{"formula": "Ga2GeTe(1 1 0) surface", "sg": "I-42d, No. 122", "xc": "the study of adsorption in HSE06+D4 (starting from r²SCAN+rVV10's structures)", "H adsorption energy (HSE06+D4) [eV]": 0.14}
{"formula": "HgZn2S3(0 1 0) surface", "sg": "Fdd2, No. 43", "xc": "the study of adsorption in HSE06+D4 (starting from r²SCAN's structures)", "H adsorption energy (HSE06+D4) [eV]": 0.91}
{"formula": "Hf2CuSb3(0 0 1) surface", "sg": "P-4m2, No. 115", "xc": "the study of adsorption in HSE06+D4 (starting from r²SCAN's structures)", "H adsorption energy (HSE06+D4) [eV]": -0.25, "N adsorption energy (HSE06+D4) [eV]": -0.24, "E_ads(H) − E_ads(N) (HSE06+D4) [eV]": -0.01}
{"formula": "Zn3TeS2(1 1 0) surface", "sg": "Cmc21, No. 36", "xc": "the study of adsorption in HSE06+D4 (starting from r²SCAN's structures)", "H adsorption energy (HSE06+D4) [eV]": 1.73}